Computed values

## orthorhombic BaYAgSe$_3$ in Cmcm
r2SCAN meta-GGA results
computed minimum direct energy gap: 1.955 eV

## tetragonal Li$_2$InGaSe$_4$ in I-4, uniaxially strained by +1% along [001]
SOGGA11 results
computed minimum direct energy gap: 2.809 eV

## tetragonal RbKMgCl$_4$ in I4mm
optB88-vdW results
computed minimum direct energy gap: 5.047 eV

## tetragonal Cu$_2$InGaSe$_4$ in I-4, uniaxially strained by +2% along [110]
HSE06 hybrid DFT results
computed minimum direct energy gap: 1.052 eV

## monoclinic BAl$_3$P$_3$As in Pm
evGW0@r²SCAN results
computed minimum direct energy gap: 1.650 eV

## monoclinic AlAsO$_4$ in P2/c
HSE06 hybrid DFT results
computed minimum direct energy gap: 4.861 eV
modulus of rigidity (Hill average): 158.8 GPa
Young's modulus (Voigt–Reuss–Hill average): 393.4 GPa
Poisson's ratio (Hill): 0.239
longitudinal wave speed c$_L$ in a polycrystal: 9.385 km/s
transverse wave speed c$_T$ in a polycrystalline solid: 5.499 km/s

## trigonal ScInAl$_2$O$_6$ in P-3m1, pressure: 12 GPa
LAK results
computed minimum direct energy gap: 4.582 eV

## orthorhombic BeCd$_2$O$_3$ in Imm2
PBE0 results
computed minimum direct energy gap: 2.589 eV